DFT results

According to r2SCAN meta-GGA, Nb5PSi2 (space group I4/mcm) has a shortest Si–Si bond length of 2.39 Å, a distance between the nearest niobium and silicon atoms of 2.57 Å and a distance between the nearest niobium and phosphorus atoms of 2.71 Å.
According to r2SCAN+rVV10, C13H13Cl3CuN4O2 (space group P-1) has a Cu 3d orbital occupancy per atom of 9.3, an occupied Cu 3d band centre relative to the VBM of -2.10 eV, a C 2p orbital occupancy per atom of 2.6, an occupied C 2p band centre relative to the VBM of -5.42 eV, an O 2p orbital occupancy per atom of 5.0 and an occupied O 2p band centre relative to the VBM of -4.07 eV.
According to r2SCAN meta-GGA, Cu5Ga (space group P-62m) has an avg. Bader charge (Cu) of -0.05 e and an avg. Bader charge (Ga) of 0.25 e.
At the r2SCAN+U+rVV10 shifted to the HSE06 gap level, Cl8MnTl2U (space group P2/m) shows a computed absorption threshold measured from the band-gap energy of 0.71 eV, a photon energy at which the direct absorption coefficient reaches 10 μm⁻¹ of 4.91 eV, an absorption coefficient at 589 nm from direct transitions of 0.00 per μm and a η_max of an ideal 0.5 μm thick solar cell (direct transitions only) of 3.3 %.